monoclinic ZrO₂ in P2₁/c, monoclinic, substitutional N impurity at the O site, O site with 4 Zr ligands, mean bond length 2.21 Å, net spin moment 1 μB when the charge is 0 and 0 μB when it is -1, metastable geometry at charge 0 | DFT-r2SCAN (remark: one charge is never the lowest (negative U)) | mass-weighted displacement ΔQ between the charge states (0/-1) 2.16 amu^½ Å | largest displacement of an atom between the charge states (0/-1) 0.15 Å
AlAs, substitutional Ti impurity at the Al site, M_tot = 1 μ_B at q = 0, M_tot = 2 μ_B at q = -1 | DD-r2SCAN | mass-weighted displacement ΔQ between the charge states (0/-1) 1.23 amu^½ Å | largest displacement of an atom between the charge states (0/-1) 0.05 Å
zinc-blende ZnSe in F-43m, P on Se's site, net spin 0 μB at charge +1 and 1 μB at charge 0 | DD-r2SCAN | mass-weighted displacement ΔQ between the charge states (+1/0) 13.04 amu^½ Å | largest displacement of an atom between the charge states (+1/0) 0.81 Å
HfZrO₄ in Pc, monoclinic, substitutional Au impurity at the Hf site, total magnetization (μB): 1 for q = -4, 0 for q = -5, metastable minimum for q = -4 | HISS (remark: one charge is never the lowest (negative U); it has rearranged away from the named sites; an unsure charge correction) | mass-weighted displacement ΔQ between the charge states (-4/-5) 4.10 amu^½ Å | largest displacement of an atom between the charge states (-4/-5) 0.24 Å
β-Si₃N₄, vacant N site next to a substitutional C impurity at the Si site, N site with 3 Si ligands, mean bond length 1.74 Å, net spin moment 0 μB when the charge is -1 and 1 μB when it is -2, metastable geometry at charge -1 | HISS | mass-weighted displacement ΔQ between the charge states (-1/-2) 1.02 amu^½ Å | largest displacement of an atom between the charge states (-1/-2) 0.11 Å
hafnon (HfSiO₄), substitutional N impurity at the O site, total magnetization (μB): 2 for q = +3, 1 for q = +2, metastable minimum for q = +2 | DFT-r2SCAN (remark: one charge is never the lowest (negative U); the same atoms are lower as another defect; the spin is unsure) | mass-weighted displacement ΔQ between the charge states (+3/+2) 3.57 amu^½ Å | largest displacement of an atom between the charge states (+3/+2) 0.53 Å
GaAs, substitutional F impurity at the As site, M_tot = 0 μ_B at q = +2, M_tot = 1 μ_B at q = +1 | DFT-HSE06 (remark: one charge is never the lowest (negative U)) | mass-weighted displacement ΔQ between the charge states (+2/+1) 5.21 amu^½ Å | largest displacement of an atom between the charge states (+2/+1) 0.55 Å
A-La₂O₃, substitutional C impurity at the O site, total magnetization (μB): 1 for q = +3, 2 for q = +2, metastable minimum for q = +3 | DD-r2SCAN (remark: one charge is never the lowest (negative U)) | mass-weighted displacement ΔQ between the charge states (+3/+2) 3.18 amu^½ Å | largest displacement of an atom between the charge states (+3/+2) 0.15 Å
wurtzite AlN in P63mc, K on Al's site, net spin 1 μB at charge -1 and 0 μB at charge -2 | HISS | mass-weighted displacement ΔQ between the charge states (-1/-2) 1.83 amu^½ Å | largest displacement of an atom between the charge states (-1/-2) 0.19 Å
alpha-quartz SiO2 in P3221, Sn on Si's site next to a vacancy of Si, net spin 0 μB at charge 0 and 1 μB at charge -1 | DD-r2SCAN (remark: the same atoms are lower as another defect) | mass-weighted displacement ΔQ between the charge states (0/-1) 7.33 amu^½ Å | largest displacement of an atom between the charge states (0/-1) 1.14 Å
3C-SiC in F-43m, Zn on Si's site, net spin 3 μB at charge +1 and 2 μB at charge 0 | DFT-HSE06 | mass-weighted displacement ΔQ between the charge states (+1/0) 0.98 amu^½ Å | largest displacement of an atom between the charge states (+1/0) 0.09 Å
monoclinic InGaZnO₄ in P2/m, monoclinic, vacant Ga site next to a substitutional Al impurity at the Ga site, ordered-cation model, N↑ − N↓ equivalent to 1 μB at q = 0 and 0 μB at q = -1 | DFT-r2SCAN (remark: the spin is unsure; one charge is never the lowest (negative U)) | mass-weighted displacement ΔQ between the charge states (0/-1) 4.78 amu^½ Å | largest displacement of an atom between the charge states (0/-1) 0.40 Å
monoclinic Ga₂O₃, substitutional Zn impurity at the Ga site, Ga site with 4 O ligands, mean bond length 1.84 Å, net spin moment 2 μB when the charge is +1 and 1 μB when it is 0, metastable geometry at charge 0 | DD-r2SCAN | mass-weighted displacement ΔQ between the charge states (+1/0) 2.69 amu^½ Å | largest displacement of an atom between the charge states (+1/0) 0.20 Å
Si, N interstitial next to Bi on a lattice site, M_tot = 1 μ_B at q = +1, M_tot = 0 μ_B at q = 0 | DD-r2SCAN | mass-weighted displacement ΔQ between the charge states (+1/0) 3.79 amu^½ Å | largest displacement of an atom between the charge states (+1/0) 0.21 Å
monoclinic HfO₂, O interstitial next to the H interstitial, total magnetization (μB): 1 for q = -2, 0 for q = -3, metastable minimum for q = -2 | HISS (remark: one charge is never the lowest (negative U); the pair isn't bound at some charges) | mass-weighted displacement ΔQ between the charge states (-2/-3) 3.04 amu^½ Å | largest displacement of an atom between the charge states (-2/-3) 0.39 Å
rutile TiO2 in P42/mnm, Ni on Ti's site, net spin 2 μB at charge +2 and 1 μB at charge +1 | HISS (remark: the same atoms are lower as another defect; the spin is unsure; one charge is never the lowest (negative U); depends on the cell's size) | mass-weighted displacement ΔQ between the charge states (+2/+1) 2.91 amu^½ Å | largest displacement of an atom between the charge states (+2/+1) 0.22 Å